YNi₄ZnSn₂(112̄0) (R3̄m), 10.5 Å film
functional: DFT-PBEsol
electron work function: 4.4 eV

AgInSe2 (R-3m), Pb substituting for Ag, 1 in 7
functional: hybrid DFT (HSE06)
theoretical largest Eg near the Fermi energy: 0.799 eV
theoretical gap between the highest occupied and lowest unoccupied levels: 0.000 eV
experiment: undoped AgInSe2 (I-42d): band gap 1.18 eV

NbRhAl₂(110) (P4/mmm), 10.4 Å film
functional: DFT (LDA)
DOS near EF (about ±0.2 eV): 0.589 states/eV per atom

NaZnSeH (R3̄m)
functional: hybrid DFT (HSE06)
theoretical largest Eg near the Fermi energy: 3.238 eV
theoretical gap between the highest occupied and lowest unoccupied levels: 3.238 eV